crystal, symmetry, case, theory, "near-Fermi-level density of states (DOS, window half-width ≈ 0.4 eV) [states/eV per atom]"
orthorhombic titanium monosilicide (TiSi), No. 65, "zirconium on the titanium site (Zr_Ti), 1 in 16", BLYP, 0.586